First-principles data

r2SCAN on HSE06 geometries run on 4H-silicon carbide, Mg–O complex (Mg_{Si}–O_{i}), 4H polytype, charge +1, spin 1/2, on the quasi-cubic site of Si, about C1 symmetry, nucleus: Si with 4 C at 1.86 to 1.90 Å, 1.87 Å from the atom with the most spin finished: spin density integrated over the atom's Voronoi cell = 0.002 electrons
PBEsol on HSE06 geometries run on baddeleyite-type hafnium oxide, Ca–Sn complex (Ca_{Hf}–Sn_{Hf}), charge -1, spin 1/2, about C1 symmetry, nucleus: Sn with 6 O at 2.00 to 2.13 Å, part of the defect, 2.0 Å from the atom with the most spin (remark: this charge is never the stable one) finished: spin density integrated over the atom's Voronoi cell = -0.005 electrons
HSE run on silicon, Te–Te complex (Te_{Si}–Te_{Si}), charge +1, spin 1/2, about C3v symmetry, nucleus: Si with 3 Si at 2.33 to 2.35 Å and 1 Te at 2.57 Å, 4.88 Å from the atom with the most spin, mean of 3 alike (remark: probably depends on the cell's size) finished: spin density integrated over the atom's Voronoi cell = 0.011 electrons, spin-up minus spin-down p occupation in the atom's PAW sphere = 0.002 electrons, d-projected spin magnetization within the atom's PAW sphere = 0.001 electrons
PBEsol on HSE06 geometries run on ordered Hf0.5Zr0.5O2 (Pc), F–Ga complex (F_{O}–Ga_{Hf}), polar orthorhombic phase, Hf and Zr in alternate (001) planes, charge +1, spin 1/2, on the O site with 2 Hf and 1 Zr at a mean 2.11 Å, about C1 symmetry, nucleus: Hf with 7 O at 2.01 to 2.40 Å, 2.4 Å from the atom with the most spin (remark: a lower, rearranged state exists) finished: spin density integrated over the atom's Voronoi cell = -0.008 electrons
r2SCAN on HSE06 geometries run on hexagonal lanthanum oxide, Sb substituting for La, charge +1, spin 1/2, about C3v symmetry, nucleus: La with 7 O at 2.38 to 2.78 Å, 5.3 Å from the atom with the most spin, mean of 3 alike (remark: this charge is never the stable one) finished: spin density integrated over the atom's Voronoi cell = 0.000 electrons
r2SCAN on HSE06 geometries run on monoclinic zirconia, F–Ge complex (F_{O}–Ge_{Zr}), charge 0, spin 1/2, on the O site with 3 Zr at a mean 2.09 Å, about C1 symmetry, nucleus: F with 2 Zr at 2.10 to 2.22 Å, part of the defect, 2.48 Å from the atom with the most spin (remark: this charge is never the stable one) finished: spin density integrated over the atom's Voronoi cell = 0.040 electrons